Calculated properties

optB88-vdW//rev-vdW-DF2 run on ScCp2Cl adsorbed on Sc/Si-terminated ScSi(010) (axes c < a < b) (remark: the same calculation in rev-vdW-DF2 missed its lab check) finished: adsorbate binding energy (negative = attractive) = -2.58 eV, ΔE_form (ref. Sc(s), CH4(g), HCl(g), H2(g)) = 4.89 eV
PBEsol on r²SCAN+rVV10 geometries run on 4-formula-unit perovskite SrTiO3 cell containing 2 Nb in place of Ti and 1 vacant Sr site, lowest-energy configuration found, zero stress, space group C2, pseudocubic axes with a ≤ b ≤ c (remark: not checked against measurements) finished: average a-axis dynamical effective charge of niobium = 8.31 e, mean Born effective charge Z*_bb of Nb = 8.04 e, mean Born effective charge Z*_cc of Nb = 7.81 e, average a-axis dynamical effective charge of oxygen = -3.26 e, mean Born effective charge Z*_bb of O = -3.19 e, mean Born effective charge Z*_cc of O = -3.11 e
PBE0-D3(BJ)/SMD//B3LYP-D4 run on the aqueous cleavage of the Mo-O bond of MoO2(OH)-OMoO2OH (a cluster model of MoO3) by water, 3 further explicit waters, in pure water, hydrolysis (remark: this method missed its lab check; in ωB97M-V/SMD it lies below a neighboring minimum, so is no barrier from that side; includes the metal's uptake of water; the metal may hold too few waters; forms with a further bridge, which can be much lower, were left out) finished: ΔG(separated reactants → TS) at 25 °C for Mo–O rupture = 10.3 kJ/mol
r2SCAN run on amorphous indium gallium zinc oxide with an atomic ratio of In:Ga:Zn = 4:1:1, O atom (bonded to 4 In; 2.49 Å from the defect) at an O vacancy (charge 0; the missing O was bonded to 4 In; nearest metals In at 1.7 Å, In at 1.9 Å, In at 2.4 Å, In at 2.7 Å and In at 3.5 Å) (remark: such values missed their lab check; a learned potential made the glass) finished: nuclear quadrupole coupling constant C_Q of ¹⁷O = -1.17 MHz, electric field gradient asymmetry parameter = 0.72